First-principles data

At the r2SCAN level, Nb₃C₂ (R-3c, rhombohedral) shows a unscreened plasma energy of free electrons of 3.92 eV, a least unscreened plasma energy over polarisations of 3.21 eV, a lowest plasmon of 19.63 eV, a sunlight absorbed by an opaque piece of 44 %, a daylight through a 10 nm film of 19 % and a width of hyperbolic range of 0.00 eV.
According to r2SCAN, ScPt₄In₃ (I4/mmm, tetragonal) has a unscreened plasma energy of free electrons of 5.19 eV, a least unscreened plasma energy over polarisations of 3.11 eV, a lowest plasmon of 12.61 eV, a plasmonic quality −ε1/ε2 at 633 nm of 0.88, a sunlight absorbed by an opaque piece of 34 % and a daylight through a 10 nm film of 37 %.